A (110) slab of cubic Mn₂NbHf (Fm3̄m, No. 225) (8.7 Å film) was studied in optB88-vdW, where its E_vac − EF equals 4.08 eV. Neutral Baᵢ in monoclinic ThBaK₂S₄ (P2/m, No. 10) (32-atom cell) was studied in PBEsol, where its theoretical largest energy gap near the Fermi level equals 2.244 eV and its theoretical HOMO-LUMO gap equals 0.000 eV.